DFT results

## rhombohedral CoRh$_{3}$As$_{4}$S$_{4}$ (No. 146)
HSE06 results
optical absorption threshold at 10 per micron: 2.365 eV
power reflection coefficient at 589 nm: 39.46 %
refractive index at 589 nm: 4.379
k at 589 nm: 0.010
refractive index at 193 nm: 2.147
k at 193 nm: 2.372